Crystal	System	Theory	Remark	Mean initial-state O 1s binding-energy shift (relative to the same atoms without the defect) [eV]
amorphous-phase InGaZnO4	13 O atoms (those within 4 Å of the defect) at an O vacancy holding one H (charge +1; as H on metal; the missing O was bonded to 3 In and 1 Zn; nearest metals In at 2.1 Å, In at 2.3 Å, In at 2.4 Å, Zn at 2.4 Å and Zn at 3.0 Å)	DFT (r2SCAN)	not checked against measurements; a learned potential made the glass; without the cell's charged background, about 0.2 eV higher per unit of positive charge	0.21